Computed values

We ran DFT-r2SCAN on an O atom (bonded to 2 Ga and 1 Zn at 1.79 to 1.97 Å) in amorphous gallium-zinc oxide (2:1 Ga:Zn) (melt-quench model no. 7, without defects) (remark: such values missed their lab check; a learned potential made the glass; the sign means little, as η is near 1) and found that its ¹⁷O quadrupolar coupling constant C_Q is 5.18 MHz and its electric field gradient asymmetry parameter is 0.93. We ran r2SCAN+rVV10//rev-vdW-DF2 on SiH(CH3)3 on Ru(0001) + 3.1 Me-amd/nm² precoverage (1.59 nm² cell, Me-amd: N,N'-dimethylacetamidinate) (remark: the same calculation in rev-vdW-DF2 missed its lab check on clean surfaces; it may split as it lands; the clean surface's cell may differ in width) and found that its change in adsorption energy relative to the clean surface (positive = weaker binding) is 0.16 eV.